| formula | system | method | normal stress at 0% strain [GPa] | normal stress at 3% strain [GPa] | normal stress at 6% strain [GPa] | normal stress at 9% strain [GPa] | normal stress at 12% strain [GPa] | normal stress at 15% strain [GPa] |
|---|---|---|---|---|---|---|---|---|
| ideal, defect-free fcc Cu | strained in tension perpendicular to (771) at 0 K, lateral lattice vectors frozen, shear not allowed, minimal cell and hence no slip, tensile stress > 0 | DFT-r2SCAN | 0.1 | 6.3 | 11.2 | 15.0 | 17.6 | 19.1 |